Calculated properties

Task: estimate the r2SCAN+rVV10 result for a free-standing (100) film of 8 cation layers cut from tetragonal (P42/nmc) Hf0.5Zr0.5O2 (indexed on a 3.6 × 3.6 × 5.2 Å cell, Hf and Zr in alternate planes, with 1 H2O taken up on each face per 37 Å² cell) (remark: not checked against measurements).
Answer: energy of the parent bulk crystal relative to the bulk monoclinic (P21/c) phase 94.5 meV per cation